{"formula": "PbPuBr6", "sg": "C2/m", "xc": "r2SCAN+rVV10", "number of electrons in occupied 6s states per Pb atom": 2.0, "occupied Pb 6s band center relative to the valence band maximum [eV]": -6.58, "number of electrons in occupied 6p states per Pb atom": 1.3, "number of electrons in occupied 6d states per Pu atom": 2.3, "number of electrons in occupied 5f states per Pu atom": 5.0, "occupied Pu 5f band center relative to the valence band maximum [eV]": -1.52}
{"formula": "monoclinic LiCd2(SeO3)2(OH)", "sg": "P2_1/c", "xc": "DFT-r2SCAN", "number of electrons in occupied 4d states per Cd atom": 9.9, "occupied Cd 4d band center relative to the valence band maximum [eV]": -6.12, "number of electrons in occupied 1s states per H atom": 0.3, "occupied H 1s band center relative to the valence band maximum [eV]": -5.15, "number of electrons in occupied 4p states per Se atom": 2.1, "occupied Se 4p band center relative to the valence band maximum [eV]": -4.63}